[DFT-HSE06] Al2RhTi (P-6m2) (remark: doubtful: it includes the strain energy of another functional's geometry): formation energy per atom = -0.6 eV atom⁻¹
[mBJ] BeLiP (P4/nmm), -0.75% uniaxial strain parallel to [001]: electron effective mass m* = 0.35 m_0